Calculated properties

gaseous Sb(SMe)3 (name: tris(methanethiolato)antimony) was studied in G0W0@ωB97X-D3(BJ)//ωB97X-D3(BJ) (remark: not checked against measurements), where its binding energy of occupied level 14 counted down from the HOMO, degenerate levels counted once equals 24.1 eV and its binding energy of occupied level 15 counted down from the HOMO, degenerate levels counted once equals 24.4 eV. gaseous AlBr3(py) (name: tribromo(pyridine)aluminium) was studied in G0W0@ωB97X-D3(BJ)//ωB97X-D3(BJ) (remark: not checked against measurements), where its binding energy of occupied level 14 counted down from the HOMO, degenerate levels counted once equals 17.7 eV, its binding energy of occupied level 15 counted down from the HOMO, degenerate levels counted once equals 19.4 eV, its binding energy of occupied level 16 counted down from the HOMO, degenerate levels counted once equals 22.1 eV, its binding energy of occupied level 17 counted down from the HOMO, degenerate levels counted once equals 23.2 eV, its binding energy of occupied level 18 counted down from the HOMO, degenerate levels counted once equals 25.8 eV and its binding energy of occupied level 19 counted down from the HOMO, degenerate levels counted once equals 26.7 eV. Within G0W0@ωB97X-D3(BJ)//ωB97X-D3(BJ), gaseous SiF(NMe2)3 (name: tris(dimethylamino)fluorosilane) (remark: not checked against measurements) is found to have a binding energy of occupied level 14 counted down from the HOMO, degenerate levels counted once of 20.3 eV, a binding energy of occupied level 15 counted down from the HOMO, degenerate levels counted once of 21.3 eV, a binding energy of occupied level 16 counted down from the HOMO, degenerate levels counted once of 22.9 eV, a binding energy of occupied level 17 counted down from the HOMO, degenerate levels counted once of 27.5 eV, a binding energy of occupied level 18 counted down from the HOMO, degenerate levels counted once of 28.1 eV and a binding energy of occupied level 19 counted down from the HOMO, degenerate levels counted once of 36.2 eV.